When Ag₃O (space group No. 162) is calculated with r2SCAN with spin-orbit coupling, the signed inversion gap at the r2SCAN level (positive if normal, negative if inverted) is 0.14 eV. We ran r2SCAN with spin-orbit coupling on TlBiTe₂ (space group No. 166) and found that its signed inversion gap at the r2SCAN level (positive if normal, negative if inverted) is -0.24 eV. We ran r2SCAN with spin-orbit coupling on Bi₂SnTe₄ (space group No. 166) and found that its signed inversion gap at the r2SCAN level (positive if normal, negative if inverted) is -0.46 eV. We ran r2SCAN with spin-orbit coupling on BaPb₂P₂ (space group No. 166) and found that its signed inversion gap at the r2SCAN level (positive if normal, negative if inverted) is 0.18 eV. When Tl₂SnO₂ (space group No. 166) is calculated with r2SCAN with spin-orbit coupling, the signed inversion gap at the r2SCAN level (positive if normal, negative if inverted) is -0.09 eV. We ran r2SCAN with spin-orbit coupling on BaCaPb (space group No. 129) and found that its signed inversion gap at the r2SCAN level (positive if normal, negative if inverted) is 0.12 eV. We ran r2SCAN with spin-orbit coupling on ThTe4 (space group P4/nmm) and found that its signed inversion gap at the r2SCAN level (positive if normal, negative if inverted) is -0.72 eV. When MgIn₂SnP₄ (space group No. 82) is calculated with r2SCAN with spin-orbit coupling, the signed inversion gap at the r2SCAN level (positive if normal, negative if inverted) is 1.27 eV. We ran r2SCAN with spin-orbit coupling on BaCdBiF (space group No. 129) and found that its signed inversion gap at the r2SCAN level (positive if normal, negative if inverted) is 0.68 eV. We ran r2SCAN with spin-orbit coupling on KZnAs (space group No. 187) and found that its signed inversion gap at the r2SCAN level (positive if normal, negative if inverted) is 0.82 eV. When Bi₂Po₂Te (space group No. 164) is calculated with r2SCAN with spin-orbit coupling, the signed inversion gap at the r2SCAN level (positive if normal, negative if inverted) is -0.90 eV. When cubic BaPbO3 (space group Pm-3m) is calculated with r2SCAN with spin-orbit coupling, the signed inversion gap at the r2SCAN level (positive if normal, negative if inverted) is -0.57 eV.